First-principles data

[PET-OMAD-S (machine-learned potential)] cesium potassium cadmium arsenide CsKCd₂As₂ (P4mm, No. 99): lowest zone-centre optic mode frequency (negative when imaginary) = 60.32 cm^-1, κ_l,avg (300 K) = 1.287 W/(m·K), κ_L (⊥ c, 300 K) = 1.712 W/(m·K), lattice thermal conductivity in the c direction at 300 K = 0.437 W/(m·K), κ_l,avg (300 K, no isotope scattering) = 1.290 W/(m·K)
[MACE-MPA-0 (machine-learned potential)] magnesium scandium hafnium oxide MgSc₂HfO₆ (R3, No. 146): lowest zone-centre optic mode frequency (negative when imaginary) = 164.2 cm^-1
[PET-OMat-S (machine-learned potential)] MgZn7S4Se4 (P3m1): lowest zone-centre optic mode frequency (negative when imaginary) = 26.87 cm^-1, κ_l,avg (300 K) = 8.741 W/(m·K), κ_L (⊥ c, 300 K) = 9.819 W/(m·K), lattice thermal conductivity in the c direction at 300 K = 6.585 W/(m·K), κ_l,avg (300 K, no isotope scattering) = 9.055 W/(m·K)
[PBEsol] radium strontium oxide Ra₃SrO₄ (Cmmm, No. 65): lowest zone-centre optic mode frequency (negative when imaginary) = -98.89 cm^-1, ⟨ε_∞⟩ = 4.318, isotropically averaged refractive index n(λ → ∞) = 2.078
[r2SCAN] titanium tin oxide TiSnO₄ (I4̄m2, No. 119): lowest zone-centre optic mode frequency (negative when imaginary) = 101.1 cm^-1, ⟨ε_∞⟩ = 4.833, isotropically averaged refractive index n(λ → ∞) = 2.198, birefringence (n_e − n_o) = -0.060
[PBEsol] SnHf4O9 (C2): lowest zone-centre optic mode frequency (negative when imaginary) = -35.91 cm^-1, ⟨ε_∞⟩ = 4.199, isotropically averaged refractive index n(λ → ∞) = 2.049
[HSE06] AlGa₂BP₄ (P3m1, No. 156), under biaxial strain of +3% in the (101̄0) plane: lowest zone-centre optic mode frequency (negative when imaginary) = 76.25 cm^-1
[PET-MAD-S 1.6 (machine-learned potential)] AlGa₄PSb₄ (R3m, No. 160): lowest zone-centre optic mode frequency (negative when imaginary) = 37.40 cm^-1
[PBEsol] AgBiF4 (I41/amd), +0.8% biaxial strain in the (001) plane: lowest zone-centre optic mode frequency (negative when imaginary) = 43.80 cm^-1
[vdW-DF3-opt2] rhombohedral Se (R-3), at 8 GPa: lowest zone-centre optic mode frequency (negative when imaginary) = 102.8 cm^-1
[PET-MAD-S 1.6 (machine-learned potential)] ZnSr₂O₂I₂ (C2/m, No. 12): lowest zone-centre optic mode frequency (negative when imaginary) = 54.63 cm^-1, κ_l,avg (300 K) = 1.761 W/(m·K), κ_l,avg (300 K, no isotope scattering) = 1.766 W/(m·K)
[PBEsol] cerium iron germanide CeFeGe₃ (I4mm, No. 107), ε_[001] = +1%, uniaxial: lowest zone-centre optic mode frequency (negative when imaginary) = 103.6 cm^-1
[PET-OMat-S (machine-learned potential)] HfTi2N (Cmmm): lowest zone-centre optic mode frequency (negative when imaginary) = 146.5 cm^-1
[r2SCAN] barium strontium niobium oxide Ba₃SrNb₂O₉ (P3̄m1, No. 164), ε_[112̄0] = +3%, uniaxial: lowest zone-centre optic mode frequency (negative when imaginary) = -104.4 cm^-1, ⟨ε_∞⟩ = 4.248, isotropically averaged refractive index n(λ → ∞) = 2.061
[PBEsol] Y₄Te₃S₄ (C2/m, No. 12), +1.2% [100]/[010] shear strain: lowest zone-centre optic mode frequency (negative when imaginary) = -32.61 cm^-1, ⟨ε_∞⟩ = 9.167, isotropically averaged refractive index n(λ → ∞) = 3.028
[MACE-MPA-0 (machine-learned potential)] Mn2PtB2 (Cmmm) (remark: doubtful: it relaxed to a cell whose proportions differ from the given one's by over 8%): lowest zone-centre optic mode frequency (negative when imaginary) = 133.6 cm^-1